Calculated properties

According to LDA, hafnium silicate in P4̄2₁m has a hole mass (harmonic mean over directions) of 2.129 m_e. According to PBE, B2 rubidium chloride has a hole mass (harmonic mean over directions) of 1.447 m_e. According to PBEsol, γ-nickel orthosilicate (remark: doubtful) has a hole mass (harmonic mean over directions) of 1.462 m_e. According to LDA, RbNa₅S₆ in Amm2 has a hole mass (harmonic mean over directions) of 1.248 m_e. At the LDA level, ordered Sc₀.₇₅In₀.₂₅N in C2/m shows a hole mass (harmonic mean over directions) of 0.559 m_e. According to vdW-DF-cx, LaYSc₂O₆ in Cm (under biaxial strain of +1% in the (001) plane) has a hole mass (harmonic mean over directions) of 1.691 m_e. According to PBEsol, Na₂FCl in P4/mmm (remark: doubtful) has a hole mass (harmonic mean over directions) of 1.905 m_e. At the PBEsol level, ordered W₀.₅Mo₀.₅O₃ in P2₁ (uniaxial strain ∥ [010]: -2.25%, transverse dimensions constant) (remark: doubtful) shows a hole mass (harmonic mean over directions) of 1.648 m_e. According to PBE, ordered Pb₃Hg₀.₅Zn₀.₅Se₄ in P2/m (under biaxial strain of +2.4% in the (001) plane) (remark: doubtful) has a hole mass (harmonic mean over directions) of 0.361 m_e. Experimentally, unstrained ZnS (phase not stated) has a hole mass of 0.58 m_e (300 K, zincblende and wurtzite not distinguished). At the PBEsol level, 15R-zinc sulfide (shear strain of +4.5% between the [112̄0] and [11̄00] directions) shows a hole mass (harmonic mean over directions) of 0.423 m_e, an energy relative to the unstrained cell of 4.111 meV/atom and a shear stress of 1.513 GPa. At the PBEsol level, ordered LaTa₀.₅Nb₀.₅O₄ in P2 shows a hole mass (harmonic mean over directions) of 1.867 m_e. According to PBEsol, Rb2PtCl4 in P4/mmm (remark: doubtful) has a hole mass (harmonic mean over directions) of 6.787 m_e. According to r2SCAN, Ba₄PbZr₅O₁₅ in Cmmm (remark: doubtful) has a hole mass (harmonic mean over directions) of 1.379 m_e. At the PBEsol level, ordered Mg₀.₇₅Cd₀.₂₅F₂ in Cmmm (under uniaxial strain of +3% in the [100] direction) (remark: doubtful) shows a hole mass (harmonic mean over directions) of 1.576 m_e. At the AM05 level, K₄AlTaCl₁₂ in R3̄m (under biaxial strain of +2.4% in the (101̄0) plane) shows a hole mass (harmonic mean over directions) of 2.086 m_e. At the r2SCAN level, NaLi₂CuTiSe₄ in P4̄2m (remark: doubtful) shows a hole mass (harmonic mean over directions) of 1.573 m_e. At the r2SCAN level, InGaAl3N5 in R3m (-1% biaxial strain in the (0001) plane) shows a hole mass (harmonic mean over directions) of 0.719 m_e. According to LDA, ordered Ba₀.₅Sr₀.₅TiO₃ in P4/mmm (under biaxial strain of +3% in the (001) plane) (remark: doubtful) has a hole mass (harmonic mean over directions) of 1.168 m_e. According to PBEsol, Cs₃BiSbBr₉ in P3m1 (shear strain of +2.25% between the [112̄0] and [11̄00] directions) has a hole mass (harmonic mean over directions) of 1.024 m_e, an energy relative to the unstrained cell of 0.319 meV/atom and a shear stress of 0.123 GPa. According to PBE, La₂LuScO₆ in Pm (remark: doubtful) has a hole mass (harmonic mean over directions) of 2.165 m_e. According to rev-vdW-DF2, B₂NP in P6̄m2 (at 3 GPa) has a hole mass (harmonic mean over directions) of 0.104 m_e. According to r2SCAN, TlO₄Cl in F4̄3m (under biaxial strain of +1.5% in the (110) plane) (remark: doubtful) has a hole mass (harmonic mean over directions) of 3.458 m_e. According to TPSS, Cs₂SrV₄O₁₂ in P4/mmm has a hole mass (harmonic mean over directions) of 2.815 m_e. According to LDA, MgTe₃ in P4̄2₁m (remark: doubtful) has a hole mass (harmonic mean over directions) of 0.310 m_e. According to rSCAN, Y₂GeSiO₇ in Cm (remark: doubtful) has a hole mass (harmonic mean over directions) of 2.868 m_e. According to PBE, Y2Sc2GaN5 in R3m has a hole mass (harmonic mean over directions) of 0.595 m_e. According to WC, HfZrO4 in P-4m2 (+2% uniaxial strain along [001]) has a hole mass (harmonic mean over directions) of 1.293 m_e. According to r2SCAN, ScIn₂GaO₆ in R3 (remark: doubtful) has a hole mass (harmonic mean over directions) of 1.932 m_e. At the WC level, Cs₂PdF₆ in Fm3̄m (under uniaxial strain of +1% in the [111] direction) shows a hole mass (harmonic mean over directions) of 4.222 m_e, an energy relative to the unstrained cell of 0.152 meV/atom and a uniaxial stress, positive in tension of 0.228 GPa. At the r2SCAN level, ordered Ti₀.₅Zr₀.₅O₂ in R3̄m shows a hole mass (harmonic mean over directions) of 0.726 m_e. At the LDA level, GeBi₄Te₇ in P3̄m1 shows a hole mass (harmonic mean over directions) of 0.080 m_e. At the r2SCAN level, YSc₅N₆ in Pmmm shows a hole mass (harmonic mean over directions) of 0.350 m_e.